compound & system & method & remark & log10 of the relative uptake rate on Mo(110) versus SiO2 at 250 °C & log10 of the relative uptake rate on Mo(110) versus SiO2 at 350 °C \\
\hline
clean Mo(110) vs. amorphous SiO2 with 4.1 OH/nm² & initial uptake of bis(2,4-dimethylpentadienyl)ruthenium with no inhibitor, precursor pressure of 10 Pa & transition-state theory on optB88-vdW//r2SCAN+rVV10 (no better than guessing on published processes) & r2SCAN+rVV10 missed its lab check on sticking probabilities; first steps on ideal surfaces, not a film's selectivity; one patch of a glass that a learned potential made; the slab has a lower form; this approach missed its lab check on selectivity; uptake on Mo(110) may be too high; uptake on SiO2 is rough & 4.6 & 4.3 \\